PtIn (Pm-3m) by r2SCAN => bulk modulus K 161 GPa
YHfN2 (R-3m), dilute O solute by PBEsol => N-site substitutional solution enthalpy of O -5.56 eV, solution energy of O on the N site at saturation 0.53 eV, relaxation volume of O on the N site -0.2 Å³
cubic barium stannate, (210) face by r2SCAN => γ_surf 1.4 J m-2
Dy2O2S (P63/mmc) by DD-r2SCANH (remark: 4f levels left out) => smallest vertical gap relative to the band gap Eg, both from DD-r2SCANH 0.14 eV